Simulation summary

amorphous Ga-Zn oxide (Ga:Zn = 1:1), O atom (neighbours Ga at 1.79 Å (which has 4 O), Zn at 1.92 Å (4 O), Zn at 1.97 Å (4 O); 2.52 Å from the defect) at an O vacancy holding one H (charge -1; as H on metal; the missing O was bonded to 2 Ga and 1 Zn; nearest metals Ga at 1.2 Å, Ga at 1.8 Å, Zn at 2.1 Å, Ga at 3.4 Å and Ga at 3.7 Å) by r2SCAN (remark: not checked against measurements; a learned potential made the glass; metals trap two of the electrons; without the cell's charged background, about 0.2 eV higher per unit of positive charge; with the core hole its sign may differ) => O 1s binding energy shift in the initial-state approximation, relative to the O mean in the pristine film -0.28 eV, initial-state chemical shift of the O 1s XPS binding energy from the same atom's defect-free value -0.83 eV
amorphous Ga-Zn oxide (Ga:Zn = 2:1), O atom (bonded to 2 Ga and 1 Zn; 3.65 Å from the defect) at interstitial H (charge -1; as H on metal; nearest metals Zn at 1.6 Å, Zn at 1.7 Å, Zn at 2.8 Å, Ga at 3.0 Å and Zn at 3.1 Å) by r2SCAN (remark: not checked against measurements; a learned potential made the glass; usually not the lowest form at this charge; without the cell's charged background, about 0.2 eV higher per unit of positive charge; with the core hole its sign may differ) => O 1s binding energy shift in the initial-state approximation, relative to the O mean in the pristine film 0.44 eV, initial-state chemical shift of the O 1s XPS binding energy from the same atom's defect-free value 0.09 eV
a-InZnO (In:Zn = 1:3), O atom (bonded to 2 In and 1 Zn; 2.54 Å from the defect) at interstitial H (charge -1; as H on metal; nearest metals Zn at 1.6 Å, In at 1.9 Å, Zn at 2.7 Å, Zn at 3.0 Å and Zn at 3.1 Å) by r2SCAN (remark: not checked against measurements; a learned potential made the glass; usually not the lowest form at this charge; without the cell's charged background, about 0.2 eV higher per unit of positive charge; with the core hole its sign may differ) => O 1s binding energy shift in the initial-state approximation, relative to the O mean in the pristine film -0.31 eV, initial-state chemical shift of the O 1s XPS binding energy from the same atom's defect-free value -0.14 eV